First-principles data

| Formula | Space group | Functional | c44 [GPa] | Poisson's ratio (Voigt–Reuss–Hill average) | Aggregate compressional wave velocity VP [km s⁻¹] | Transverse sound velocity vt of the polycrystalline aggregate [km s⁻¹] | Debye temperature from elastic constants [K] |
|---|---|---|---|---|---|---|---|
| CN4NbTa4 | #156 | MACE-MPA-0 (machine-learned potential) | 89.66 | 0.328 | 6.370 | 3.224 | 483.8 |
| Yb6NbO12 | R-3 | MACE-MPA-0 (machine-learned potential) | 29.27 | 0.324 | 3.724 | 1.902 | 266.8 |